CeHCl2 (P63/mmc, no. 194) by r²SCAN+rVV10 => theoretical density 4.02 g/cc